Simulation summary

r2SCAN run on Gd4SiS3 (I4/mmm), (100) face finished: work function = 2.78 eV
r²SCAN+rVV10 run on Ba2Bi3 (Immm), (101) face finished: work function = 3.07 eV
r2SCAN run on Hf3OsCu2 (P-3m1), (11-20) face finished: work function = 4.12 eV
r2SCAN run on SrAu2Ga2 (P4/nmm), (103) surface finished: work function = 3.70 eV
r2SCAN run on Fe3Co4 (I4/mmm), (001) face finished: work function = 4.03 eV
r²SCAN+rVV10 run on Ag6MnCl12 (R-3), (2-1-13) face finished: work function = 6.98 eV
r2SCAN run on Nd5AsS5 (C2/m), (010) face finished: work function = 2.90 eV
r2SCAN run on TiWAu (P4/nmm), (001) face finished: work function = 4.93 eV
r2SCAN run on Fe2Be (I4/mcm), (111) face finished: work function = 4.35 eV
r2SCAN run on Cr3Si-type Mo3Si, (310) face finished: work function = 4.35 eV
r2SCAN run on MnZr2Se4 (C2/m), (001) surface finished: work function = 4.06 eV
r²SCAN+rVV10 run on Hg8In (I4/mmm), (332) face finished: work function = 4.29 eV
r2SCAN run on Ta5B6 (Cmmm), (101) surface finished: work function = 4.29 eV
r2SCAN run on RbAlP (P6_3/mmc), (0001) face finished: work function = 2.60 eV
r2SCAN run on Y3ZrPd12 (P4/mmm), (114) face finished: work function = 4.19 eV
r2SCAN run on Mn2CoSn (Imm2), (010) face finished: work function = 4.40 eV